Simulation summary

Compound & Symmetry & System & Theory & PBEsol equilibrium volume [Å³/atom] & PBEsol formation enthalpy ΔH$_f$ at 0 K [eV/atom] \\
\hline
Na$_2$ZnCo$_2$O$_5$ & C2/m & compare: mixture & DFT (PBEsol) & 9.37 & -1.350 \\